Calculated properties

We ran optB88-vdW on AsSbSeTe2 (R3m) and found that its calculated minimum direct energy gap is 0.274 eV.

When K2SeBr6 (potassium hexabromoselenate(IV)) (Fm-3m) ((001) in-plane biaxial strain of -1%) is calculated with DFT (PBEsol), the calculated minimum direct energy gap is 1.848 eV.